Computed values

Formula; Case; Theory; Remark; Initial-state O 1s binding-energy shift (relative to its element's mean in the defect-free film) [eV]; Initial-state O 1s binding-energy shift (relative to the same atom without the defect) [eV]
amorphous ternary oxide containing gallium and zinc in a mole ratio of 1 to 2; "O atom (bonded to 4 Zn; 3.73 Å from the defect) at interstitial H (charge +1; as a hydroxyl; nearest metals Ga at 2.4 Å, Zn at 2.5 Å, Zn at 2.5 Å, Zn at 2.6 Å and Zn at 2.8 Å)"; r²SCAN; "not checked against measurements; a learned potential made the glass; includes a lasting rearrangement of the glass; without the cell's charged background, about 0.2 eV higher per unit of positive charge; with the core hole its sign may differ"; 0.02; 0.08